| compound | symmetry | system | functional | result |
|---|---|---|---|---|
| LiBaInTe2 | R3m | - | DFT-r2SCAN | G-modulus 9 GPa; Young's modulus of elasticity 23 GPa |
| Be2SiON2 | I-4m2 | - | DFT-HSE06 | net spin moment 0.0 μB per atom |
| rhombohedral Cd₅Bi₂ | #166 | (0001) surface plane | r2SCAN+D4 | surface energy per unit area 0.2 J m⁻² |
| tetragonal ZrNbCu | #129 | spin-orbit: if heavy | anisotropic Eliashberg theory in r2SCAN | anisotropic Eliashberg T_c (r2SCAN, with any spin-orbit correction) 5.2 K |